Q: What does PBEsol give for a (100)-oriented surface of MoCo₂Pt [No. 119] (3.7 Å film) (remark: doubtful: this method may have relaxed the cell to another structure than the given one)?
A: The magnetic moment is 0.5 μB/atom.